Calculated properties

SrCa2O3(10-12) in P-3m1, #164 was studied in r2SCAN meta-GGA, where its semilocal ionization energy equals 4.16 eV and its electron affinity (semilocal DFT) equals 0.21 eV.